trigonal RbAgSbCl₆ (No. 149)
functional: r2SCAN+rVV10
n(Rb 4p) per atom summed over filled states: 6.0
normalized first moment of the occupied Rb 4p projected density of states about the VBM: -9.84 eV
n(Ag 4d) per atom summed over filled states: 9.9
normalized first moment of the occupied Ag 4d projected density of states about the VBM: -1.79 eV
n(Sb 5s) per atom summed over filled states: 1.7
normalized first moment of the occupied Sb 5s projected density of states about the VBM: -8.83 eV

C6H4B2O4 (Pbca)
functional: r2SCAN+rVV10
n(C 2p) per atom summed over filled states: 2.6
normalized first moment of the occupied C 2p projected density of states about the VBM: -5.44 eV
n(H 1s) per atom summed over filled states: 0.8
normalized first moment of the occupied H 1s projected density of states about the VBM: -5.37 eV
n(B 2p) per atom summed over filled states: 1.4
normalized first moment of the occupied B 2p projected density of states about the VBM: -5.29 eV

ScZr2Ga9 (P4/mmm)
functional: r2SCAN
n(Sc 3d) per atom summed over filled states: 2.1
scandium 3d band centre (filled states only, Fermi level at zero): -2.49 eV
n(Zr 4d) per atom summed over filled states: 3.3
zirconium 4d band centre (filled states only, Fermi level at zero): -2.93 eV
n(Ga 4s) per atom summed over filled states: 1.1
gallium 4s band centre (filled states only, Fermi level at zero): -6.72 eV

monoclinic VP₅O₁₅ (No. 7)
functional: r2SCAN+rVV10
n(V 3d) per atom summed over filled states: 2.9
normalized first moment of the occupied V 3d projected density of states about the VBM: -4.03 eV
n(P 3p) per atom summed over filled states: 1.1
normalized first moment of the occupied P 3p projected density of states about the VBM: -6.47 eV
n(O 2p) per atom summed over filled states: 4.8
normalized first moment of the occupied O 2p projected density of states about the VBM: -3.92 eV

hexagonal Y₃NiAl₃Si₂ (No. 189)
functional: r2SCAN
n(Y 4d) per atom summed over filled states: 2.3
yttrium 4d band centre (filled states only, Fermi level at zero): -2.64 eV
n(Ni 3d) per atom summed over filled states: 8.9
nickel 3d band centre (filled states only, Fermi level at zero): -2.33 eV
n(Al 3p) per atom summed over filled states: 2.2
aluminum 3p band centre (filled states only, Fermi level at zero): -3.49 eV

hexagonal PdIn₆Sb₂ (No. 189)
functional: r2SCAN+rVV10
n(Pd 4d) per atom summed over filled states: 9.3
palladium 4d band centre (filled states only, Fermi level at zero): -3.54 eV
n(In 5s) per atom summed over filled states: 1.3
indium 5s band centre (filled states only, Fermi level at zero): -4.70 eV
n(In 5p) per atom summed over filled states: 1.7
indium 5p band centre (filled states only, Fermi level at zero): -4.03 eV

triclinic C₁₅H₁₁NO₃S (No. 2)
functional: r2SCAN+rVV10
n(C 2p) per atom summed over filled states: 2.7
normalized first moment of the occupied C 2p projected density of states about the VBM: -4.99 eV
n(H 1s) per atom summed over filled states: 0.7
normalized first moment of the occupied H 1s projected density of states about the VBM: -5.59 eV
n(O 2p) per atom summed over filled states: 4.4
normalized first moment of the occupied O 2p projected density of states about the VBM: -4.03 eV

monoclinic C₁₆H₂₀N₂O₂ (No. 4)
functional: r2SCAN+rVV10
n(C 2p) per atom summed over filled states: 2.8
normalized first moment of the occupied C 2p projected density of states about the VBM: -5.14 eV
n(H 1s) per atom summed over filled states: 0.7
normalized first moment of the occupied H 1s projected density of states about the VBM: -5.37 eV
n(O 2p) per atom summed over filled states: 4.7
normalized first moment of the occupied O 2p projected density of states about the VBM: -3.39 eV